Calculated properties

Formula	Symmetry	System	observed	Method	Remark	Conduction band minimum below the vacuum level [eV]
m-hafnium(IV) oxide	-	(010) slab, 10.3 Å film	HfO2 (phase not stated): electron affinity 2.5 eV	GGA-PBE	-	1.87
Zn3S2Se	P3m1	(11-20) slab, 3.9 Å film	-	PBE0@PBE	-	2.58
Y2LuLaO6	Cm	(010) slab, 5.5 Å film	-	GGA-PBEsol	-	1.51
alpha-cristobalite silicon(IV) oxide	-	(001) slab, 5.3 Å film	SiO2 (amorphous): electron affinity 0.9 eV (298 K)	GGA-PBE	-	4.58
4H-stannic sulfide	P63mc	2D form, 2 layers	SnS2 (P-3m1): electron affinity 4.24 eV	PBE+D3	-	5.26
ZnMgO2	P3m1	(11-20) slab, 9.8 Å film	-	HSE06@PBE	-	3.36
AlInMgO4	R3m	(11-20) slab, 6.6 Å film	-	GGA-PBEsol	-	4.00
calcium diiodide	Pnnm	(001) slab, 11.4 Å film	-	PBEsol+D3(BJ)	-	2.36
Ga2SeS	P3m1	sheet, 3 layers	-	HSE06@PBE	doubtful	4.21
Mo2S3Se	P21/m	2D form, 2 layers	-	HSE06@PBE	-	4.05
boron nitride	P-6m2	2D form, 1 layer	BN (cubic, F-43m): electron affinity -0.3 eV	LDA	-	1.49
Hf2ZrS6	C2/m	sheet, 1 layer	-	HSE06@PBE	-	4.81
SnGeSeTe	Pm	2D form, 1 layer	-	LDA	doubtful	4.20
α-PbF2	Pnma	(010) surface, 5.8 Å film	-	LAK	-	1.52
tungsten(IV) telluride	-	2D form	-	r²SCAN	-	3.68
wurtzite boron monophosphide	-	(10-10) slab, 8.3 Å film	-	r²SCAN	-	4.42
periclase (magnesium monoxide)	-	(001) slab, 10.5 Å film	MgO (Fm-3m): electron affinity 1 eV	PBE0@PBE	-	0.98
fluorite CdF2	Fm-3m	(111) surface, 15.6 Å film	CdF2 (fluorite, Fm-3m): electron affinity 4 eV (single crystal, photoemission yield)	rVV10	-	5.41
α-lithium metaborate	-	(010) slab, 4.4 Å film	-	HSE06@PBE	doubtful: the cell's symmetry or starting geometry may have kept it from a lower structure	1.67
Al2NP	R3m	(11-20) surface, 6.9 Å film	-	HSE06+D3(BJ)	-	3.50
zincite (zinc monoxide)	-	(10-10) slab, 11.4 Å film	electron affinity 4.6 eV (single crystal, (10-10) face, sputtered and annealed, extrapolated to time zero after annealing, ARUPS)	r2SCANh+D4	-	4.44
Cu2O	Pn-3m	(111) surface, 7.3 Å film	Cu2O (cuprite, Pn-3m): electron affinity 3.1 eV (300 K, approximate value)	GGA-PBEsol	-	4.29
Zn5Se4Te	R3m	(11-20) slab, 8.0 Å film	-	GGA-PBEsol	-	3.44
W3Se5S	-	sheet	-	GGA-PBE	doubtful	3.26
cubic indium mononitride	-	(110) slab, 10.6 Å film	InN (P63mc): electron affinity 5.8 eV (approximate value)	HSE	-	4.73
ZnCd3S2Se2	R3m	(11-20) slab, 6.2 Å film	-	PBE+D3	-	3.81
PdSbTe	P213	(001) surface, 6.6 Å film	-	GGA-PBE	-	4.62
strontium difluoride	-	slab cut parallel to the (111) plane, about 10 Å thick, with Cl for the outermost F	-	revPBE	-	2.71
AlIn4As5	R3m	(11-20) slab, 8.5 Å film	-	PBEsol+D3(BJ)	-	3.86
Sb2S3	-	sheet	-	GGA-PBEsol	-	4.76
wurtzite zinc telluride	P63mc	(10-10) slab, 7.4 Å film	ZnTe (cubic, F-43m): electron affinity 3.5 eV	PBE+D3(BJ)	-	3.34
titanium(IV) oxide	Pnma	(010) slab, 7.5 Å film	TiO2 (phase not stated): electron affinity 3.9 eV	GGA-PBEsol	-	4.42